Simulation summary

formula & space group & method & absorption of a small sphere in water (400 to 700 nm) [μm²/μm³] & absorption of a small sphere in water (700 to 1350 nm) [μm²/μm³] \\
\hline
Mg$_{8}$Rh$_{2}$Pd & C2/m, No. 12 & DFT-r2SCAN & 20 & 5.4 \\
Ba$_{2}$Pd$_{4}$InSn & P$\bar{3}$m1, No. 164 & DFT-r2SCAN & 31 & 6.9 \\
BaPdAl & P4/nmm, No. 129 & r2SCAN+rVV10 & 33 & 4.6 \\
SnBi$_{3}$Sb$_{4}$ & Amm2, No. 38 & r2SCAN+rVV10 & 6.4 & 1.7 \\
CoSc2IrO8 & Cmmm & r2SCAN+U & 25 & 6.3 \\
ThMo$_{2}$Si$_{2}$C & P4/mmm, No. 123 & DFT-r2SCAN & 13 & 4.5 \\
CaAg2Au4Ge & R-3m & DFT-r2SCAN & 16 & 3.2 \\
CaRhSb & Pnma, No. 62 & DFT-r2SCAN & 23 & 9.0 \\
Sn$_{2}$SbTe & R$\bar{3}$m, No. 166 & r2SCAN+rVV10 & 7.9 & 2.5 \\
La$_{3}$TiP$_{5}$ & P6$_{3}$/mcm, No. 193 & DFT-r2SCAN & 13 & 4.5 \\
ZrRh$_{2}$Ir & P4/mmm, No. 123 & DFT-r2SCAN & 11 & 3.5 \\
Ni$_{12}$Pd$_{2}$Si$_{7}$ & P$\bar{6}$, No. 174 & DFT-r2SCAN & 18 & 6.1 \\